Computed values

hybrid DFT (HSE06) gives the (11-20) surface of MgCdZn2Te4 (space group R3m) (6.6 Å film) an electron affinity of 3.26 eV.
hybrid DFT (HSE06) predicts that a (010) slab of ScInAl₂N₄ (space group C2/m, monoclinic) (d_slab = 4.6 Å) (remark: doubtful: it includes the strain energy of another functional's geometry) has a surface energy of 2.81 J/m².
DFT (r2SCAN) gives Nb-site Zr (Zr_Nb) in Ta₂NbCN₂ (space group P3m1, trigonal) (1 in every 4 substituted) a lattice constant a of 2.990 Å, a lattice constant c of 8.633 Å, a mean distance from the doped site to its 6 nearest neighbours of 2.302 Å and a change in volume per atom of 1.136 %.
r2SCAN0 predicts that Sc₈Te₇Se₅ (space group Pm, monoclinic) has a calculated band gap of 1.50 eV.
DFT (PBEsol) predicts that a neutral La vacancy in LaNi4Cu (space group P-6m2) (36-atom cell, from the pure elements) has a formation energy of 4.57 eV.
DFT (PBEsol) gives AuAg₄In (space group P-1, triclinic) a volume of 17.4 Å³ per atom.
r2SCAN+D3(BJ) predicts that S (space group C222₁, orthorhombic) (remark: doubtful: it relaxed to a cell whose proportions differ from the given one's by over 8%) has a mean electron effective mass of 0.64 electron masses.
rVV10 gives a (100) slab of MgCdO₂ (space group Pmmn, orthorhombic) (d_slab = 9.4 Å) an ionization potential of 4.89 eV.
r2SCAN+D3(BJ) gives a neutral Ti interstitial in Zr2TiGeO8 (space group C222) (48-atom cell) a net spin moment of the cell of 2 μB and a largest spin moment on one atom of 0.379 μB.
GFN1-xTB (tight binding) predicts that O-site S (S_O) (site 1 of 9) in TiO (space group Pm, monoclinic) (1 in every 18 substituted) has a density of states within about 0.4 eV of the Fermi level of 1.686 states/eV per atom.
r2SCAN+D3(BJ) predicts that a nanosheet of Te₂Se (space group R3m, rhombohedral) (4 ML) has a mean distance to the nearest neighbour of 2.892 Å, a height between the outermost atoms of 22.90 Å and a mean spacing of the layers of 6.484 Å.
r2SCAN+rVV10 gives SrCa₂N₂ (space group P-3m1, trigonal) a volume of 18.2 Å³ per atom.
DFT (r2SCAN) predicts that neutral antisite Ru on the Cu sublattice (Ru_Cu) (4-fold site) in RuCu₂O₅ (space group C2/m, monoclinic) (32 atoms per supercell) has a density of states within about 0.4 eV of the Fermi level of 0.597 states/eV per atom.
DFT (PBEsol) gives MoFe₂Pt₃ (space group P4/mmm, tetragonal) a volume of 13.9 Å³ per atom.
MACE-MPA-0 (machine-learned potential) predicts that neutral antisite Zr on the Al sublattice (Zr_Al) in ZrTa₂Al₄ (space group I4/mmm, tetragonal) (pure-element reservoirs, 28-atom supercell) has a formation energy of 1.27 eV.
mBEEF gives As-site Sb (Sb_As) in Th3P4-type Pa₃As₄ (1 in every 16 substituted) (remark: doubtful: it includes the strain energy of another functional's geometry) a substitution energy of 1.14 eV.
r2SCAN+rVV10 predicts that a sheet of Cu2CrSe4 (space group P-42m) (2 layers) has a mean distance to the nearest neighbour of 2.291 Å, a height between the outermost atoms of 8.212 Å and a mean spacing of the layers of 5.427 Å.
HSE12 predicts that a (10-10) slab of Ir₂B₃ (space group P6₃/mmc, hexagonal) (d_slab = 10.7 Å) (remark: doubtful: it includes the strain energy of another functional's geometry) has a surface energy of 1.80 J/m².
MACE-MPA-0 (machine-learned potential) gives Mn₅BeTe₆ (space group Cm, monoclinic) (remark: not the ground state) a formation energy of -0.15 eV per atom.
vdW-DF2 gives CaMnIrGe₂ (space group I-4m2, tetragonal) (remark: doubtful: it includes the strain energy of another functional's geometry) a formation energy of -0.37 eV per atom.
DFT-LDA predicts that Ga-site Sn (Sn_Ga) (next to 2 As and 2 P) in Ga₃PAs₂ (space group C222, orthorhombic) (16.7% Sn substitution) has a calculated widest gap near the Fermi level of 0.202 eV and a calculated gap between filled and empty levels of 0.000 eV.
DFT (PBEsol) predicts that Mo-site Cr (Cr_Mo) (site 1 of 4) in TaMo₄CN₄ (space group P3m1, trigonal) (25% Cr substitution) has a lattice constant a of 2.852 Å, a lattice constant c of 13.81 Å, a mean distance from the doped site to its 6 nearest neighbours of 2.079 Å and a change in volume per atom of -3.600 %.
r2SCAN+D3(BJ) gives a nanosheet of Hf₂VS₄Te₂ (space group C2/m, monoclinic) (1 ML) (remark: doubtful) a density of states within about 0.2 eV of the Fermi level of 0.270 states/eV per atom.
DFT (PBEsol) gives a (11-20) slab of ZrAuCu (space group P-6m2, hexagonal) (d_slab = 13.4 Å) a surface energy of 2.07 J/m².
DFT (PBEsol) predicts that Zn₂SiO₄ (space group I-42m, tetragonal) has an elastic Debye temperature of 417.3 K. Measurements on Zn2SiO4 (willemite, R-3) find a Debye temperature of 815 K (298 K, calorimetric, effective value from heat capacity at room temperature).
N12 predicts that a neutral Cs vacancy in Cs2CaSe2 (space group C2/c) (30-atom cell) (remark: doubtful) has a net spin moment of the cell of 0.111 μB and a largest spin moment on one atom of 0.039 μB.
DFT (PBEsol) gives Y₃Sc₂InN₆ (space group Cmmm, orthorhombic) a calculated smallest direct gap of 0.481 eV.
DFT (r2SCAN) gives KCuH2 (space group I-42d) a volume of 13.3 Å³ per atom.
DFT (PBEsol) predicts that Li₂LaSbO₄ (space group Imma, orthorhombic) (remark: doubtful: the cell and its end members may not have kept one structure) has an energy of mixing from LiLaO2 and LiSbO2 in the P4/nmm structure of 7.615 meV/atom.
HSE06+D3(BJ) predicts that Cl-site I (I_Cl) (site 2 of 2) in Cu₂SnCl₆ (space group R3, rhombohedral) (1 in every 24 substituted) (remark: doubtful) has a calculated widest gap near the Fermi level of 2.275 eV.
DFT (r2SCAN) gives neutral antisite Co on the Ti sublattice (Co_Ti) (next to 10 Al and 2 Co) in Ti₃CoAl₈ (space group P2/m, monoclinic) (24 atoms per supercell) a density of states within about 0.4 eV of the Fermi level of 0.494 states/eV per atom.
hybrid DFT (HSE06) gives a (0001) slab of BaPb₃ (space group R-3m, rhombohedral) (d_slab = 22.9 Å) (remark: doubtful: it includes the strain energy of another functional's geometry) a surface energy of 0.36 J/m².